CO/SrO-terminated tetragonal SrTiO3(001) (clean), molecularly adsorbed at 0.83 per nm² by r2SCAN+rVV10 (remark: the real surface's reconstruction is left out; a bond of the surface opens) -> shortest bond from adsorbate C to surface Sr 2.93 Å, shortest bond from adsorbate O to surface Sr 2.55 Å, shortest bond from adsorbate C to surface Ti 2.52 Å, shortest bond from adsorbate C to surface O 1.29 Å, largest change in C-O bond length on adsorption 0.160 Å